Computed values

Within a learned potential, a-Si0.52Al0.3Y0.18O1.24N0.35 is found to have a mass density (ρ) of 3.201 g cm⁻³, a number density (ρN) of 78.64 atoms/nm³ and an average cation CN of 4.546.

a-(Al2O3)0.299(HfO2)0.507(La2O3)0.194 was studied in r²SCAN (remark: a learned potential made the glass), where its dielectric constant κ (static) equals 16.6.

Within r²SCAN+rVV10, amorphous Sn44In29Ga14Zn13 oxide (remark: a learned potential made the glass) is found to have a mass density (ρ) of 6.460 g cm⁻³, a Young modulus of 115 GPa, a mean coordination of the cations of 5.58, an average bond length of 2.074 Å and a formation energy E_f of -1.78 eV atom⁻¹.

Within r²SCAN+rVV10, amorphous Si34Se66 (remark: a learned potential made the glass) is found to have a mass density (ρ) of 3.226 g cm⁻³, a Young modulus of 12.9 GPa, an average coordination number of 2.68, an average bond length of 2.293 Å and a formation energy E_f of -0.390 eV atom⁻¹.

a-HfO2–TiO2 (85 mol% HfO2, 15 mol% TiO2) was studied in r²SCAN+rVV10 (remark: a learned potential made the glass), where its mass density (ρ) equals 8.782 g cm⁻³, its Young modulus equals 154 GPa, its mean coordination of the cations equals 6.37, its average bond length equals 2.086 Å and its formation energy E_f equals -3.68 eV atom⁻¹.

Within r²SCAN with HSE06's shift, amorphous Zr87Al13 oxynitride with 14% N (remark: a learned potential made the glass) is found to have a theoretical optical band gap Eg from the Tauc plot of 3.91 eV and a n (λ = 633 nm) of 2.288.

Within r²SCAN+rVV10, amorphous Zr79Ba21 oxide (remark: a learned potential made the glass) is found to have a mass density (ρ) of 5.386 g cm⁻³, a Young modulus of 109 GPa, a mean coordination of the cations of 6.57, an average bond length of 2.297 Å and a formation energy E_f of -3.61 eV atom⁻¹.

Within r²SCAN with HSE06's shift, a-In2O3–ZnO–HfO2 (61.3 mol% In2O3, 29 mol% ZnO, 9.7 mol% HfO2) (remark: a learned potential made the glass) is found to have a n (λ = 633 nm) of 2.133.

a-Ge19As23Se58 (at.%) was studied in r²SCAN+rVV10 (remark: a learned potential made the glass), where its mass density (ρ) equals 4.303 g cm⁻³, its Young modulus equals 16.3 GPa, its average coordination number equals 2.61, its average bond length equals 2.409 Å and its formation energy E_f equals -0.122 eV atom⁻¹.

Within r²SCAN, amorphous Zr62Ta27Al11 (remark: a learned potential made the glass) is found to have a mass density (ρ) of 8.510 g cm⁻³, an average coordination number of 12.3, an average bond length of 3.104 Å and a formation energy E_f of 0.0561 eV atom⁻¹.

a-Zr0.69Hf0.24Al0.07O0.79N0.79 was studied in r²SCAN+rVV10 (remark: a learned potential made the glass), where its mass density (ρ) equals 6.560 g cm⁻³, its Young modulus equals 164 GPa, its mean coordination of the cations equals 5.86, its average bond length equals 2.146 Å and its formation energy E_f equals -2.62 eV atom⁻¹.

a-(HfO2)0.75(Lu2O3)0.175(Y2O3)0.075 was studied in r²SCAN with HSE06's shift (remark: a learned potential made the glass), where its theoretical optical band gap Eg from the Tauc plot equals 5.56 eV and its n (λ = 633 nm) equals 2.048.

Within r²SCAN with HSE06's shift, a-Sc0.29Hf0.27La0.27Al0.17O0.82N0.55 (remark: a learned potential made the glass) is found to have a theoretical optical band gap Eg from the Tauc plot of 3.51 eV and a n (λ = 633 nm) of 2.286.

Within r²SCAN with HSE06's shift, amorphous Ge37As12Se51 (remark: a learned potential made the glass) is found to have a n (λ = 1550 nm) of 3.036.

Within r²SCAN+rVV10, amorphous Si42Ti32Ge26 oxide (remark: a learned potential made the glass) is found to have a mass density (ρ) of 3.078 g cm⁻³, a Young modulus of 66.0 GPa, a mean coordination of the cations of 4.31, an average bond length of 1.737 Å and a formation energy E_f of -2.71 eV atom⁻¹.

Within r²SCAN+rVV10, a-(BaO)0.436(Al2O3)0.212(HfO2)0.352 (remark: a learned potential made the glass) is found to have a mass density (ρ) of 5.714 g cm⁻³, a Young modulus of 72.4 GPa, a mean coordination of the cations of 5.58, an average bond length of 2.301 Å and a formation energy E_f of -3.38 eV atom⁻¹.

a-(ZrO2)0.817(Ta2O5)0.183 was studied in r²SCAN (remark: a learned potential made the glass), where its dielectric constant κ (static) equals 22.6.

amorphous Co81B10P9 was studied in r²SCAN (remark: a learned potential made the glass), where its mass density (ρ) equals 8.268 g cm⁻³, its average coordination number equals 12.1, its average bond length equals 2.441 Å and its formation energy E_f equals -0.00913 eV atom⁻¹.

Within a learned potential, amorphous As40Te49.2Se10.8 is found to have a mass density (ρ) of 5.219 g cm⁻³, a number density (ρN) of 31.03 atoms/nm³ and an average coordination number of 2.517.

Within r²SCAN with HSE06's shift, a-Ge16Sb34Se50 (at.%) (remark: a learned potential made the glass; this method failed a lab check: Tauc gap, between like materials) is found to have a theoretical optical band gap Eg from the Tauc plot of 0.965 eV.

a-(B2O3)0.361(ZnO)0.395(MgO)0.245 was studied in r²SCAN (remark: a learned potential made the glass), where its dielectric constant κ (static) equals 7.53.

amorphous Al41Ti21B20Si18 oxide was studied in r²SCAN+rVV10 (remark: a learned potential made the glass), where its mass density (ρ) equals 2.859 g cm⁻³, its Young modulus equals 89.7 GPa, its mean coordination of the cations equals 4.26, its average bond length equals 1.735 Å and its formation energy E_f equals -3.02 eV atom⁻¹.

a-Ge14Sb6Te68Se12 (at.%) was studied in r²SCAN with HSE06's shift (remark: a learned potential made the glass), where its n (λ = 1550 nm) equals 4.186.

a-(SiO2)0.477(MgO)0.36(Al2O3)0.163 was studied in r²SCAN+rVV10 (remark: a learned potential made the glass), where its mass density (ρ) equals 2.753 g cm⁻³, its Young modulus equals 103 GPa, its mean coordination of the cations equals 4.40, its average bond length equals 1.817 Å and its formation energy E_f equals -3.04 eV atom⁻¹.

amorphous Hf62Y19Mg13Al6 oxide was studied in r²SCAN (remark: a learned potential made the glass), where its dielectric constant κ (static) equals 17.8.

amorphous Ge42Sb23Te28Se7 was studied in r²SCAN with HSE06's shift (remark: a learned potential made the glass), where its n (λ = 1550 nm) equals 4.813.

Within r²SCAN+rVV10, a-(Al2O3)0.569(HfO2)0.374(Nb2O5)0.057 (remark: a learned potential made the glass) is found to have a mass density (ρ) of 5.205 g cm⁻³, a Young modulus of 156 GPa, a mean coordination of the cations of 5.18, an average bond length of 1.915 Å and a formation energy E_f of -3.32 eV atom⁻¹.

amorphous Ti56Nb36Ge8 oxide was studied in r²SCAN+rVV10 (remark: a learned potential made the glass), where its mass density (ρ) equals 4.242 g cm⁻³, its Young modulus equals 105 GPa, its mean coordination of the cations equals 5.60, its average bond length equals 1.946 Å and its formation energy E_f equals -3.00 eV atom⁻¹.

a-(HfO2)0.54(SiO2)0.24(SrO)0.11(ZrO2)0.11 was studied in r²SCAN with HSE06's shift (remark: a learned potential made the glass), where its theoretical optical band gap Eg from the Tauc plot equals 5.56 eV and its n (λ = 633 nm) equals 1.917.

Within r²SCAN, a-HfO2-ZrO2 (molar ratio 93:7) (remark: a learned potential made the glass) is found to have a dielectric constant κ (static) of 19.9.

a-(SiO2)0.621(Al2O3)0.221(P2O5)0.159 was studied in r²SCAN (remark: a learned potential made the glass), where its dielectric constant κ (static) equals 4.50.

a-(HfO2)0.743(TiO2)0.147(Al2O3)0.047(ZrO2)0.063 was studied in r²SCAN+rVV10 (remark: a learned potential made the glass), where its mass density (ρ) equals 8.078 g cm⁻³, its Young modulus equals 152 GPa, its mean coordination of the cations equals 6.23, its average bond length equals 2.072 Å and its formation energy E_f equals -3.62 eV atom⁻¹.